Formula & Symmetry & Case & Functional & Remark & Result \\
\hline
V$_2$Zr$_5$C$_2$N$_5$ & P1 & neutral N vacancy (site 2 of 5), 28 atoms/cell & r2SCAN+rVV10 & doubtful: the cells may differ in a second way, such as a distortion that only some of them made, so their differences needn't come from the stated change & average DOS within approximately ±0.4 eV of the Fermi level 0.375 states/eV per atom \\
CsYbS2 & P63/mmc & Br substituting for S, 1 in 16 & DFT (r2SCAN) & doubtful & average DOS within approximately ±0.4 eV of the Fermi level 2.917 states/eV per atom \\
TiAl5 & Cmmm & neutral H interstitial, 36-atom cell & AM05 & - & average DOS within approximately ±0.4 eV of the Fermi level 0.570 states/eV per atom \\
Al$_2$Ni$_3$Co$_2$ & C2/m & neutral O interstitial, 28 atoms/cell & DFT (r2SCAN) & - & average DOS within approximately ±0.4 eV of the Fermi level 0.680 states/eV per atom; degree of spin polarisation around E$_F$ -45.96 %; total spin magnetic moment of the cell 15.38 μB; largest local spin magnetic moment μ$_{spin}$ 1.776 μB \\
RhIr$_4$Y$_2$B$_4$ & Fmmm & - & MS-B86bl & - & average DOS within approximately ±0.4 eV of the Fermi level 0.260 states/eV per atom \\
Al$_3$Pt$_4$ScCa$_2$ & P-4m2 & - & DFT (PBEsol) & - & average DOS within approximately ±0.4 eV of the Fermi level 0.513 states/eV per atom \\
Heusler-type trimanganese silicide & - & Bi-for-Si substitution, 12.5% Bi substitution & optB88-vdW & doubtful & average DOS within approximately ±0.4 eV of the Fermi level 0.889 states/eV per atom; degree of spin polarisation around E$_F$ 71.38 %; total spin magnetic moment of the cell 9.128 μB; largest local spin magnetic moment μ$_{spin}$ 2.539 μB \\
NbPt7 & C2/m & - & DFT (r2SCAN) & - & average DOS within approximately ±0.4 eV of the Fermi level 0.756 states/eV per atom \\